Calculations on Cs₂SbBr₆ (space group Fm3̄m) with r2SCAN+rVV10 yield a volume of 34.8 Å³/atom.